Simulation summary

WC run on Rb (Im-3m), neutral H interstitial, 32-atom cell, from the pure elements (remark: doubtful: it includes the strain energy of another functional's geometry) finished: defect formation energy = -0.21 eV